Simulation summary

We ran DFT-r2SCAN on Tb<sub>5</sub>O<sub>10</sub>Se<sub>2</sub>Cl<sub>3</sub> [C2/m] and found that its m<sub>e</sub>* (DOS) is 3.4 m_0, its effective density of states in the conduction band at 300 K is 1.6e+20 per cm³, its energy distance from the lowest conduction band to the next is 0.25 eV, its hole effective mass m<sub>p</sub>* is 2.0 m_0, its m<sub>h</sub>* (DOS) is 7.8 m_0 and its N<sub>V</sub> (300 K) is 5.4e+20 per cm³.
When Ca2NiZn3Ga4 [P-4m2] is calculated with DFT-r2SCAN, the 3d-projected local density of states at the Fermi level per eV per calcium atom is 0.40, the 3d-projected local density of states at the Fermi level per eV per nickel atom is 0.73, the 3d-projected local density of states at the Fermi level per eV per zinc atom is 0.015, the 4s-projected local density of states at the Fermi level per eV per gallium atom is 0.057 and the 4p-projected local density of states at the Fermi level per eV per gallium atom is 0.45.
We ran DFT-r2SCAN on Sc3P2Se [P-3m1] and found that its avg. Bader charge (Sc) is 1.69 e, its avg. Bader charge (P) is -1.83 e and its avg. Bader charge (Se) is -1.39 e.
When Ga<sub>3</sub>CoY<sub>2</sub> [Cm] is calculated with DFT-r2SCAN, the elastic stiffness constant C<sub>11</sub> is 143 GPa, the elastic stiffness constant C<sub>12</sub> is 56.0 GPa, the elastic stiffness constant C<sub>13</sub> is 31.5 GPa, the elastic stiffness constant C<sub>22</sub> is 160 GPa, the elastic stiffness constant C<sub>23</sub> is 54.1 GPa and the elastic stiffness constant C<sub>33</sub> is 143 GPa.
We ran DFT-r2SCAN on SrCo2N2 [Ibam] and found that its average volume per atom is 15.0 Å³ per atom.
When Cs2RbMnCl6 [I4/mmm] is calculated with r2SCAN+U+rVV10, the m<sub>h</sub>* (ab plane) is 9.7 m_0 and the hole mass parallel to the c-axis is 0.67 m_0.
We ran r2SCAN+rVV10 on C<sub>10</sub>H<sub>16</sub>O<sub>3</sub> [P2<sub>1</sub>] and found that its avg. Bader charge (C) is 0.29 e, its avg. Bader charge (H) is 0.04 e and its avg. Bader charge (O) is -1.20 e.
We ran DFT-r2SCAN on RhSi<sub>4</sub>As<sub>4</sub> [P1] and found that its rhodium 4d occupation number per atom is 8.3, its occupied Rh 4d band center relative to the Fermi level is -4.00 eV, its silicon 3p occupation number per atom is 2.5, its arsenic 4s occupation number per atom is 1.6, its occupied As 4s band center relative to the Fermi level is -12.37 eV and its arsenic 4p occupation number per atom is 3.5.
We ran r2SCAN+rVV10 on C<sub>15</sub>H<sub>14</sub>BrNO<sub>3</sub> [P-1] and found that its energy above hull (E<sub>hull</sub>) is 293 meV atom⁻¹, its cohesive energy per atom is 4.93 eV atom⁻¹ and its D<sub>calc</sub> is 1.75 g/cm3.
When V<sub>3</sub>Se<sub>4</sub> [C2/m] is calculated with DFT-r2SCAN, the volume-normalized absorption cross section of a small nanosphere in water (400–700 nm) is 10 μm²/μm³ and the volume-normalized absorption cross section of a small nanosphere in water (700–1350 nm) is 4.2 μm²/μm³.
We ran DFT-r2SCAN on Ag<sub>4</sub>Lu [I4/m] and found that its 5d-projected local density of states at the Fermi level per eV per lutetium atom is 0.77, its 4f-projected local density of states at the Fermi level per eV per lutetium atom is 0.001 and its 4d-projected local density of states at the Fermi level per eV per silver atom is 0.032.
We ran r2SCAN+rVV10 on MgTl<sub>3</sub>Li<sub>3</sub>Br<sub>8</sub> [R-3m] and found that its energy above hull (E<sub>hull</sub>) is 43 meV atom⁻¹, its cohesive energy per atom is 3.09 eV atom⁻¹, its D<sub>calc</sub> is 5.12 g/cm3 and its formation energy with SOC is -1.344 eV atom⁻¹.